Computed values

UPd2Ga [Pnma, No. 62], Nb replacing U, dopant: Nb, 12.5% / PBEsol / density of states within about 0.4 eV of the Fermi level 1.676 states/eV per atom / spin polarisation near the Fermi level 63.42 % / net spin moment of the cell 14.97 μB / largest spin moment on one atom 1.958 μB
Fe4CoSi, film, in (101) orientation,, ca. 11 Å thick, in the ordered crystal's own setting, outermost Fe sites occupied by Os / AM05 / work function 4.71 eV
MgNi2Ga, film, in (110) orientation,, ≈8 Å thick, Ga → In substitution at the outermost Ga sites / PBEsol / mean distance to the nearest neighbour 2.466 Å / height between the outermost atoms 7.190 Å / distance from a replaced site to the nearest atom of the rest of the film 2.549 Å
hexagonal VB2, Br replacing B, on 1 of 16 sublattice sites / HSE06 / density of states within about 0.4 eV of the Fermi level 0.302 states/eV per atom
RhCo3Sb12 [R-3, No. 148], Bi replacing Sb (next to 1 Co, 1 Rh and 2 Sb), on 1 of 24 sublattice sites / GAM / substitution energy 0.41 eV
Ru5AuGa6 [Immm, No. 71] / rev-vdW-DF2 / density of states within about 0.4 eV of the Fermi level 0.490 states/eV per atom
Mg3Cd3S5Se [Pm, No. 6], Bi replacing Mg (site 3 of 3), on 1 of 6 sublattice sites / r2SCAN / calculated widest gap near the Fermi level 1.060 eV / calculated gap between filled and empty levels 0.098 eV
La2MnPd3Sb4 [C222, No. 21] / PBEsol (remark: not the ground state) / lattice constant a 6.443 Å / lattice constant b 6.459 Å / lattice constant c 10.72 Å
ZrSnSe2S2 [P-4, No. 81], neutral Sn vacancy (next to 4 Se), 24-atom cell, chemical potentials of the pure elements / PET-OMAD-S (machine-learned potential) / formation energy 2.20 eV
BaSe2S [P-421m, No. 113], (100) surface plane, d_slab = 3.5 Å / HSE06 / calculated band gap 1.70 eV
In5AlAs6 [R3, No. 146], neutral As vacancy (site 4 of 4), 48-atom simulation cell / AM05 / calculated widest gap near the Fermi level 0.586 eV / calculated gap between filled and empty levels 0.000 eV
BaCuSn [P-6m2, No. 187], neutral Sn self-interstitial, 24-atom cell, chemical potentials of the pure elements / r2SCAN+SOC (remark: doubtful: it includes the strain energy of another functional's geometry) / formation energy 0.05 eV